Computed values

[HSE06 ΔSCF on r2SCAN+rVV10 geometries] clean (-111)-oriented monoclinic ZrO2 surface, surface Zr atom (bonded to 6 O and H; 0.9 Å below the adsorbate-free surface's top heavy atom) beside reacted B2H6 (rearranged), coverage 0.75 per nm² (remark: its lab check passed, but had no case like this; its calibration, in a metal, may not carry over; other products may be lower; less sure for a transition metal in a compound): core-level Zr 3d5/2 binding energy (from the vacuum level of the adsorbate-free surface, calibrated to one measured line) = 186.80 eV